DFT results

Task: estimate the r²SCAN + a Boltzmann size-effect model result for α-WB (space group I4_1/amd, #141) ((111) single crystal, transport along [1-10], fully diffuse surface scattering (p = 0)) (remark: not checked against measurements; its bulk resistivity comes from a calculation that missed its lab check).
Answer: 295 K resistivity of a 5 nm-thick film 19.9 uOhm cm, 295 K resistivity of a 10 nm-thick film 16.6 uOhm cm and 295 K resistivity of a 20 nm-thick film 14.8 uOhm cm

Task: estimate the PBEsol + a Boltzmann size-effect model result for TaIr (space group Pmma) ((101) top surface, current in that plane and perpendicular to [010], single crystal with fully diffuse surfaces) (remark: not checked against measurements; its bulk resistivity comes from a calculation that missed its lab check; the lattice has imaginary phonons at 295 K in one or more functionals).
Answer: 295 K resistivity of a 5 nm-thick film 56.4 uOhm cm, 295 K resistivity of a 10 nm-thick film 49.6 uOhm cm and 295 K resistivity of a 20 nm-thick film 46.1 uOhm cm